Relaxed structures from a DFT study of a vacancy of O next to interstitial H in BeO (P63mc)

They can include metastable forms, forms that only their symmetry keeps from distorting, and reference structures, such as a clean host or a free molecule. Many lattices were held, and may come from another functional. Learned potentials proposed many of the starting structures, and made any amorphous part.

A supercell with the defect (52 Be, 1 H and 51 O atoms, charge -3), relaxed in r2SCAN:
104
Lattice="2.6907 -9.321 0 -9.4176 2.3303 0 0 -4.6605 -8.7411" pbc="T T T"
Be -2.666 -12.403 -8.737
Be -0.002 -12.427 -8.714
Be -4.033 -10.087 -8.739
Be -1.343 -10.082 -8.731
Be 1.359 -10.061 -8.729
Be 0.032 -7.763 -8.729
Be -1.332 -5.439 -8.726
O -3.804 -5.362 -7.204
O -5.217 -2.933 -7.197
O 0.052 -12.398 -7.086
O -6.696 -10.104 -7.089
O -4.041 -10.06 -7.091
O 1.321 -10.106 -7.083
O -1.327 -10.035 -7.088
O -2.698 -7.752 -7.098
O -0.027 -7.772 -7.088
O -5.436 -7.703 -7.117
O -1.268 -5.443 -7.082
O -8.027 -3.175 -7.116
Be -5.989 -6.044 -6.874
Be -6.875 -4.476 -6.87
Be -2.677 -10.858 -6.578
Be -0.007 -10.877 -6.561
Be -6.733 -8.519 -6.564
Be -4.085 -8.468 -6.565
Be -1.356 -8.52 -6.553
Be -2.674 -6.178 -6.577
Be -4.113 -3.921 -6.604
Be -1.33 -3.88 -6.576
Be -8.03 -1.605 -6.571
Be 1.337 -8.545 -6.476
Be 0.053 -6.232 -6.55
H -5.675 -4.835 -6.348
Be -6.718 -5.428 -5.002
O -0.026 -10.899 -4.902
O -6.751 -8.553 -4.904
O -4.059 -8.54 -4.916
O -1.384 -8.532 -4.904
O -2.692 -6.205 -4.91
O -0.01 -6.219 -4.891
O -4.055 -3.893 -4.912
O -1.352 -3.889 -4.91
O -8.085 -1.556 -4.913
O -5.389 -1.543 -4.914
O 1.208 -8.618 -4.81
O -5.379 -6.259 -4.702
O -6.769 -3.849 -4.708
Be -1.358 -10.096 -4.391
Be -5.413 -7.744 -4.351
Be -2.719 -7.75 -4.393
Be -4.096 -5.451 -4.383
Be -1.353 -5.442 -4.383
Be -5.428 -3.143 -4.389
Be -2.725 -3.128 -4.397
Be -0.006 -3.107 -4.39
Be -6.734 -0.78 -4.401
Be 1.32 -10.108 -4.341
Be -0.019 -7.771 -4.334
Be -8.065 -3.129 -4.342
O -2.694 -7.75 -2.751
O -6.726 -0.778 -2.753
O -4.022 -0.763 -2.751
O 1.346 -10.115 -2.697
O -5.396 -7.8 -2.696
O -0.015 -7.747 -2.694
O -4.025 -5.421 -2.695
O -1.347 -5.428 -2.725
O -8.106 -3.088 -2.682
O -5.362 -3.102 -2.712
O -2.691 -3.111 -2.73
O -0.009 -3.106 -2.734
O -6.745 -5.443 -2.524
Be -4.038 -8.533 -2.218
Be -1.347 -8.53 -2.195
Be 1.367 -8.528 -2.175
Be -5.416 -6.199 -2.219
Be -2.702 -6.194 -2.192
Be -0.004 -6.203 -2.163
Be -6.733 -3.912 -2.216
Be -4.045 -3.882 -2.184
Be -1.347 -3.879 -2.192
Be -8.075 -1.55 -2.189
Be -5.366 -1.56 -2.227
Be -2.685 -1.555 -2.193
Be 0.001 -1.557 -2.174
O -1.331 -8.524 -0.584
O -2.68 -6.168 -0.565
O -5.326 -1.553 -0.632
O -2.658 -1.566 -0.57
O -8.077 -1.538 -0.576
O -6.702 0.831 -0.626
O 1.331 -8.555 -0.495
O -5.359 -6.216 -0.505
O -0.003 -6.199 -0.52
O -6.73 -3.852 -0.512
O -4.035 -3.87 -0.528
O -1.338 -3.871 -0.543
O 0.012 -1.555 -0.534
Be -6.716 -5.428 -0.021
Be -5.393 -3.062 -0.011
Be -2.69 -3.092 -0.003
Be -4.011 -0.755 0
Be -6.655 -0.73 -0.026
Be -8.032 1.546 -0.008

A supercell with the defect (52 Be, 1 H and 51 O atoms, charge -3), relaxed in HSE06:
104
Lattice="2.6907 -9.321 0 -9.4176 2.3303 0 0 -4.6605 -8.7411" pbc="T T T"
Be -2.665 -12.405 -8.738
Be -0.003 -12.427 -8.714
Be -4.033 -10.088 -8.739
Be -1.343 -10.082 -8.731
Be 1.359 -10.059 -8.728
Be 0.032 -7.763 -8.729
Be -1.333 -5.44 -8.725
O -3.803 -5.36 -7.205
O -5.217 -2.933 -7.198
O 0.051 -12.398 -7.085
O -6.697 -10.103 -7.09
O -4.04 -10.06 -7.091
O 1.321 -10.105 -7.083
O -1.327 -10.035 -7.088
O -2.698 -7.751 -7.098
O -0.026 -7.772 -7.087
O -5.437 -7.705 -7.119
O -1.268 -5.444 -7.081
O -8.028 -3.175 -7.117
Be -5.989 -6.046 -6.874
Be -6.875 -4.475 -6.869
Be -2.675 -10.857 -6.578
Be -0.007 -10.876 -6.56
Be -6.734 -8.519 -6.564
Be -4.085 -8.47 -6.566
Be -1.357 -8.519 -6.553
Be -2.672 -6.178 -6.577
Be -4.107 -3.917 -6.605
Be -1.329 -3.88 -6.575
Be -8.032 -1.605 -6.572
Be 1.334 -8.546 -6.476
Be 0.054 -6.233 -6.549
H -5.672 -4.835 -6.344
Be -6.72 -5.429 -5.001
O -0.025 -10.898 -4.902
O -6.751 -8.553 -4.904
O -4.059 -8.54 -4.916
O -1.383 -8.532 -4.904
O -2.692 -6.205 -4.91
O -0.01 -6.219 -4.89
O -4.054 -3.893 -4.911
O -1.351 -3.889 -4.91
O -8.085 -1.557 -4.914
O -5.388 -1.543 -4.914
O 1.209 -8.617 -4.814
O -5.38 -6.258 -4.701
O -6.77 -3.85 -4.708
Be -1.358 -10.096 -4.391
Be -2.719 -7.75 -4.393
Be -4.095 -5.451 -4.381
Be -1.353 -5.442 -4.382
Be -5.427 -3.142 -4.387
Be -2.723 -3.128 -4.396
Be -0.006 -3.107 -4.389
Be -6.734 -0.78 -4.402
Be 1.32 -10.108 -4.341
Be -0.02 -7.771 -4.335
Be -5.412 -7.745 -4.349
Be -8.066 -3.128 -4.34
O -2.693 -7.75 -2.751
O -6.726 -0.777 -2.754
O -4.022 -0.763 -2.751
O 1.345 -10.114 -2.697
O -5.396 -7.8 -2.695
O -0.015 -7.748 -2.694
O -4.024 -5.421 -2.694
O -1.347 -5.427 -2.725
O -8.106 -3.087 -2.681
O -5.362 -3.102 -2.712
O -2.691 -3.111 -2.73
O -0.009 -3.105 -2.733
O -6.745 -5.442 -2.518
Be -4.038 -8.534 -2.219
Be -1.347 -8.53 -2.197
Be 1.365 -8.528 -2.17
Be -5.415 -6.2 -2.215
Be -2.701 -6.195 -2.192
Be -0.004 -6.203 -2.163
Be -6.733 -3.91 -2.213
Be -4.044 -3.881 -2.183
Be -1.347 -3.879 -2.191
Be -5.366 -1.559 -2.228
Be -2.685 -1.555 -2.193
Be 0 -1.557 -2.174
Be -8.075 -1.549 -2.19
O -1.33 -8.524 -0.585
O -2.68 -6.169 -0.565
O -5.327 -1.552 -0.633
O -2.659 -1.566 -0.57
O -8.076 -1.537 -0.576
O -6.702 0.829 -0.627
O 1.33 -8.556 -0.494
O -5.359 -6.218 -0.505
O -0.002 -6.199 -0.52
O -6.731 -3.852 -0.512
O -4.035 -3.87 -0.529
O -1.338 -3.871 -0.542
O 0.011 -1.555 -0.534
Be -6.716 -5.428 -0.022
Be -5.394 -3.062 -0.011
Be -2.69 -3.092 -0.003
Be -4.011 -0.754 -0.001
Be -6.655 -0.73 -0.031
Be -8.032 1.544 -0.008

A supercell with the defect (52 Be, 1 H and 51 O atoms, charge -3), relaxed in PBEsol:
104
Lattice="2.6907 -9.321 0 -9.4176 2.3303 0 0 -4.6605 -8.7411" pbc="T T T"
Be -2.674 -12.411 -8.737
Be -0.007 -12.428 -8.714
Be -1.344 -10.085 -8.73
Be 1.361 -10.059 -8.728
Be 0.034 -7.762 -8.727
Be -1.336 -5.44 -8.724
O -3.812 -5.376 -7.199
O -5.24 -2.936 -7.189
O 0.04 -12.404 -7.083
O -6.7 -10.101 -7.093
O -4.042 -10.056 -7.092
O 1.323 -10.103 -7.084
O -1.328 -10.038 -7.087
O -2.693 -7.755 -7.097
O -0.018 -7.772 -7.087
O -5.43 -7.707 -7.118
O -1.268 -5.446 -7.08
O -8.027 -3.163 -7.116
Be -5.954 -6.042 -6.856
Be -6.846 -4.437 -6.849
Be -2.681 -10.851 -6.575
Be -0.009 -10.877 -6.56
Be -6.732 -8.516 -6.565
Be -4.084 -8.47 -6.567
Be -1.351 -8.519 -6.551
Be -2.666 -6.185 -6.573
Be -4.123 -3.928 -6.599
Be -1.333 -3.882 -6.575
Be -8.035 -1.601 -6.574
Be 1.352 -8.536 -6.486
Be 0.061 -6.232 -6.547
H -5.646 -4.826 -6.305
Be -6.723 -5.433 -4.992
O -0.024 -10.898 -4.903
O -6.751 -8.554 -4.906
O -4.057 -8.543 -4.916
O -1.38 -8.531 -4.904
O -2.69 -6.206 -4.909
O -0.01 -6.217 -4.89
O -4.053 -3.893 -4.91
O -1.352 -3.889 -4.91
O -8.088 -1.554 -4.915
O -5.387 -1.542 -4.914
O 1.214 -8.614 -4.815
O -5.374 -6.265 -4.709
O -6.773 -3.842 -4.722
Be -1.355 -10.094 -4.391
Be -5.411 -7.754 -4.351
Be -2.719 -7.751 -4.393
Be -4.09 -5.452 -4.382
Be -1.352 -5.441 -4.38
Be -5.424 -3.139 -4.391
Be -2.722 -3.128 -4.395
Be -0.007 -3.107 -4.389
Be -6.735 -0.781 -4.402
Be 1.322 -10.109 -4.343
Be -0.02 -7.768 -4.336
Be -8.071 -3.121 -4.342
O -2.694 -7.752 -2.751
O -6.726 -0.778 -2.756
O -4.022 -0.762 -2.751
O 1.344 -10.115 -2.698
O -5.396 -7.802 -2.698
O -0.016 -7.748 -2.694
O -4.023 -5.422 -2.698
O -1.347 -5.428 -2.724
O -8.106 -3.085 -2.683
O -5.362 -3.103 -2.717
O -2.69 -3.111 -2.731
O -0.009 -3.106 -2.733
O -6.746 -5.443 -2.542
Be -4.038 -8.537 -2.221
Be -1.349 -8.532 -2.196
Be 1.362 -8.53 -2.177
Be -5.414 -6.203 -2.223
Be -2.701 -6.197 -2.192
Be -0.004 -6.203 -2.161
Be -6.733 -3.909 -2.22
Be -4.044 -3.882 -2.184
Be -1.347 -3.879 -2.189
Be -5.368 -1.559 -2.232
Be -2.687 -1.556 -2.193
Be -0.002 -1.558 -2.172
Be -8.073 -1.547 -2.188
O -1.334 -8.526 -0.581
O -2.681 -6.173 -0.564
O -5.332 -1.554 -0.635
O -2.663 -1.566 -0.57
O -8.07 -1.534 -0.571
O -6.706 0.826 -0.627
O 1.328 -8.555 -0.499
O -5.361 -6.217 -0.514
O -0.001 -6.2 -0.519
O -6.73 -3.854 -0.519
O -4.034 -3.87 -0.531
O -1.337 -3.871 -0.541
O 0.008 -1.554 -0.534
Be -6.718 -5.428 -0.026
Be -4.034 -5.428 0
Be -5.394 -3.062 -0.011
Be -2.69 -3.093 -0.002
Be -4.02 -0.758 0
Be -6.652 -0.729 -0.014
Be -8.035 1.544 -0.008

A supercell with the defect (52 Be, 1 H and 51 O atoms, charge -3), relaxed in RPBE:
104
Lattice="2.6907 -9.321 0 -9.4176 2.3303 0 0 -4.6605 -8.7411" pbc="T T T"
Be -2.676 -12.413 -8.735
Be -0.007 -12.429 -8.713
Be -1.344 -10.085 -8.73
Be 1.361 -10.059 -8.728
Be 0.035 -7.762 -8.727
Be -4.023 -5.42 -8.739
Be -1.336 -5.44 -8.725
O -3.821 -5.382 -7.194
O -5.248 -2.941 -7.186
O 0.038 -12.405 -7.083
O -6.7 -10.101 -7.092
O -4.043 -10.055 -7.091
O 1.324 -10.101 -7.084
O -1.329 -10.04 -7.087
O -2.693 -7.755 -7.097
O -0.015 -7.771 -7.087
O -5.429 -7.704 -7.117
O -1.27 -5.445 -7.08
O -8.025 -3.164 -7.115
Be -5.956 -6.036 -6.861
Be -6.844 -4.444 -6.855
Be -2.683 -10.853 -6.574
Be -0.008 -10.877 -6.56
Be -6.731 -8.514 -6.565
Be -4.083 -8.469 -6.567
Be -1.349 -8.52 -6.551
Be -2.669 -6.185 -6.573
Be -4.131 -3.932 -6.598
Be -1.334 -3.881 -6.576
Be -8.035 -1.601 -6.573
Be 1.361 -8.531 -6.489
Be 0.062 -6.232 -6.548
H -5.653 -4.827 -6.314
Be -6.721 -5.431 -5.006
O -0.023 -10.898 -4.903
O -6.75 -8.554 -4.906
O -4.057 -8.542 -4.917
O -1.38 -8.531 -4.904
O -2.691 -6.206 -4.909
O -0.01 -6.217 -4.89
O -4.054 -3.893 -4.91
O -1.352 -3.889 -4.91
O -8.088 -1.555 -4.915
O -5.387 -1.542 -4.914
O 1.218 -8.612 -4.815
O -5.374 -6.264 -4.717
O -6.772 -3.843 -4.727
Be -1.356 -10.095 -4.391
Be -5.411 -7.751 -4.353
Be -2.719 -7.751 -4.393
Be -4.092 -5.452 -4.384
Be -1.353 -5.441 -4.381
Be -5.426 -3.139 -4.392
Be -2.723 -3.128 -4.396
Be -0.007 -3.107 -4.389
Be -6.735 -0.781 -4.403
Be 1.323 -10.108 -4.345
Be -0.018 -7.768 -4.337
Be -8.069 -3.123 -4.343
O -2.694 -7.752 -2.75
O -6.726 -0.778 -2.755
O -4.023 -0.763 -2.751
O 1.344 -10.114 -2.699
O -5.396 -7.801 -2.698
O -0.015 -7.748 -2.694
O -4.025 -5.423 -2.698
O -1.347 -5.428 -2.724
O -8.105 -3.086 -2.683
O -5.363 -3.103 -2.717
O -2.691 -3.111 -2.731
O -0.008 -3.106 -2.732
O -6.746 -5.442 -2.546
Be -4.039 -8.537 -2.22
Be -1.349 -8.532 -2.195
Be 1.364 -8.529 -2.178
Be -5.415 -6.202 -2.222
Be -2.701 -6.198 -2.192
Be -0.003 -6.203 -2.162
Be -6.733 -3.91 -2.22
Be -4.045 -3.882 -2.185
Be -1.347 -3.879 -2.189
Be -5.369 -1.559 -2.23
Be -2.688 -1.555 -2.193
Be -0.002 -1.557 -2.173
Be -8.072 -1.547 -2.187
O -1.335 -8.526 -0.579
O -2.681 -6.173 -0.563
O -5.332 -1.554 -0.632
O -2.663 -1.565 -0.568
O -8.068 -1.533 -0.567
O -6.706 0.825 -0.624
O 1.328 -8.555 -0.499
O -5.361 -6.217 -0.513
O -0.001 -6.2 -0.518
O -6.73 -3.854 -0.519
O -4.035 -3.87 -0.53
O -1.336 -3.871 -0.541
O 0.009 -1.554 -0.533
Be -6.718 -5.428 -0.025
Be -4.034 -5.428 0
Be -5.394 -3.062 -0.01
Be -2.689 -3.093 -0.002
Be -6.652 -0.729 -0.005
Be -8.035 1.544 -0.007
